Calculated properties

| Formula | Theory | Remark | Activation barrier from the separately adsorbed reactants [eV] |
|---|---|---|---|
| bimolecular surface reaction of Zn(C2H5) and RuCl4 adsorbates to Zn(C2H5)Cl and RuCl3 adsorbates on the (0001) face of ruthenium | optB88-vdW//rev-vdW-DF2 | the same calculation in rev-vdW-DF2 missed its lab check; DFT didn't follow the whole path; a reactant or product has no intact minimum | 2.79 |
| CH2CH(C)O* + O* -> CHCH(C)O* + OH* on Rh (211) | r²SCAN+rVV10//rev-vdW-DF2 | the same calculation in rev-vdW-DF2 missed its lab check; the slab's lower magnetic state isn't used | 1.60 |